DFT results

| compound | symmetry | functional | linear dichroism in B K-edge XAS [Mb] |
|---|---|---|---|
| BF₂H | Cmcm | BSE on r²SCAN | 31.60 |